Compound, Space group, Theory, Remark, Magnetization M [Bohr magnetons per atom], lab value
Cr₇Ir, I4/mmm, LDA, doubtful, 0.25, -
rhombohedral LaFeO3, R-3c, r²SCAN, -, 0.99, "LaFeO3 (orthorhombic perovskite, Pnma): saturation moment per atom = 0.0088 μB (single crystal, in a saturating field, weak ferromagnetic moment of canted antiferromagnet, bulk)"
MnCu4In, F-43m, GAM, -, 0.71, -
cobalt(II) sulfide, P4/nmm, r²SCAN+D3(BJ), -, 0.27, -